DFT results

## ZnO (P63mc) with Mo on 6.25% of the Zn sites (2.6×10²¹ cm⁻³), periodic array of neutral dopants, at the undoped r2SCAN lattice, site symmetry m, no spin-orbit coupling
HSE06 on r2SCAN geometries results
remark: not checked against measurements; another form is close in energy, and other methods may prefer it
average energy above EV of the second-lowest minority-spin Mo d-derived level in the CB: 5.87 eV
band bottom of the second-lowest minority spin Mo d resonance in the conduction band relative to EV: 5.23 eV
top of the second-lowest minority-channel Mo d-like state in the conduction band above the VB edge: 7.46 eV
occupation of the second-lowest Mo-d state within the conduction band (minority-spin channel): 0.0 %
Mo site share of the second-lowest spin-minority Mo d resonance in the conduction band: 61 %